Simulation summary

formula & space group & case & theory & remark & magnetization M [μ_B/atom] & lab value \\
\hline
CoIr & R$\bar{3}$m & (0001) face, 8.3 Å film & r²SCAN & - & 1.43 & - \\
CrNbSi & P$\bar{6}$2m & (10$\bar{1}$0) face, 11.4 Å film & HSEsol & - & 0.39 & - \\
IrNi5 & Amm2 & - & HSE06 & - & 0.90 & - \\
AlNiRh$_{2}$ & Fm$\bar{3}$m & (110) face, 4.2 Å film & HSE06 & - & 0.55 & - \\
NaCl-type plutonium monophosphide & - & - & r²SCAN & - & 2.50 & saturation moment per atom 0.385 μB (NaCl type, extrapolated to 0 K) \\
Mn$_{3}$LaGe$_{2}$ & P6$_{3}$/mmc & (10$\bar{1}$0) face, 3.5 Å film & PBEsol & - & 1.85 & - \\
FeCoNi4 & Pmm2 & (110) surface, 8.0 Å film & r²SCAN+rVV10 & - & 1.29 & - \\
Cd$_{6}$GdLa & P$\bar{6}$m2 & - & HSE06 & - & 0.93 & - \\
FeCr$_{4}$Nb$_{5}$ & P4/mmm & - & r²SCAN & - & 0.30 & - \\
Co$_{3}$Mn & I4/mmm & (100) face, 3.5 Å film & HSEsol & - & 2.50 & - \\
PtVTiSe$_{6}$ & Cm & two-dimensional crystal, 1 layer & r²SCAN+D3(BJ) & - & 0.12 & - \\
GaNi$_{8}$Pt$_{2}$ & C2/m & (001) face, 10.9 Å film & r²SCAN & - & 0.56 & - \\
VTi$_{3}$Te$_{8}$ & R$\bar{3}$m & two-dimensional crystal, 2 layers & rVV10 & - & 0.10 & - \\
CoC$_{4}$N$_{2}$H$_{8}$O$_{4}$ & C2/m & two-dimensional crystal, 2 layers & r²SCAN+D3(BJ) & - & 0.16 & - \\
PdMnYSi$_{2}$ & - & slab model of the (100) surface, about 8 Å thick, with Fe for the outermost Mn & LDA & doubtful: the run may have ended in a false, metastable or unconverged electronic or spin state & 0.30 & - \\
ReAgKBrCl$_{5}$ & P1 & - & r²SCAN & - & 0.33 & - \\